Calculated properties

Q: What does r²SCAN give for MgHf₄N₅ (I4/m)?
A: The bulk modulus is 258 GPa.

Q: What does r2SCAN+rVV10 give for silver astatide (AgAt) (F4̄3m)?
A: The bulk modulus is 30 GPa.

Task: estimate the r2SCAN+rVV10 result for MnSnTe₂ (R3̄m).
Answer: bulk modulus 50 GPa

Task: estimate the r²SCAN result for SRO214 (Sr₂RuO₄) (I4₁/acd).
Answer: bulk modulus 145 GPa

Q: What does r²SCAN give for Y₃RhPt₂Zn₃ (P6̄2m)?
A: The bulk modulus is 109 GPa.

Q: What does r²SCAN give for NbVNi (Amm2)?
A: The bulk modulus is 208 GPa.

Q: What does r²SCAN give for BaZnSnF₆ (P3)?
A: The bulk modulus is 49 GPa.

Task: estimate the r²SCAN result for ZrNiGe (Pnma).
Answer: bulk modulus 163 GPa